Q: What does r²SCAN-D4//ωB97X-D3(BJ) give for the gas-phase reaction e + HfCl3Br → HfCl2Br + Cl⁺ + 2e (remark: not checked against measurements)?
A: The thermochemical threshold at 0 K is 18.27 eV.

Task: estimate the ωB97M-V//ωB97X-D3(BJ) result for the gas-phase dissociative electron attachment e⁻ + n-C5H12 → CH3CH2CHCH2CH3 + H⁻ (parent molecule: pentane) (remark: not checked against measurements).
Answer: thermochemical threshold at 0 K 3.39 eV

Task: estimate the CCSD(T)//ωB97X-D3(BJ) result for the gas-phase dissociative electron attachment e⁻ + ReO2(NMe2) → ReO(NMe2)⁻ + O (remark: not checked against measurements; some of this molecule's thresholds have a large triples correction).
Answer: thermochemical threshold at 0 K 6.03 eV

Q: What does r²SCAN-D4//ωB97X-D3(BJ) give for the gas-phase dissociative electron attachment e⁻ + GeMe3(tBu) → GeMe2(tBu)⁻ + CH3 (remark: not checked against measurements)?
A: The thermochemical threshold at 0 K is 1.90 eV.

Q: What does ωB97M-V//ωB97X-D3(BJ) give for the gas-phase dissociative electron attachment e⁻ + ZnMe2(SMe2) → ZnMe(SMe2)⁻ (as loosely held pieces) + CH3 (remark: not checked against measurements)?
A: The thermochemical threshold at 0 K is 2.35 eV.

Q: What does ωB97M-V//ωB97X-D3(BJ) give for the gas-phase ion-pair formation e⁻ + IrCp(OH2) → IrCp⁻ + H2O⁺ + e⁻ (remark: not checked against measurements; a ground state's spin is unsure)?
A: The thermochemical threshold at 0 K is 12.30 eV.

Task: estimate the r²SCAN-D4//ωB97X-D3(BJ) result for the gas-phase electron–CClBrI2 collision process yielding the CBrI2⁺ fragment ion, a neutral Cl atom and 2 free electrons.
Answer: thermochemical threshold at 0 K 10.18 eV

Task: estimate the ωB97M-V//ωB97X-D3(BJ) result for the gas-phase reaction e + MoSF2 → MoF2 + S⁺ + 2e (remark: not checked against measurements).
Answer: thermochemical threshold at 0 K 14.89 eV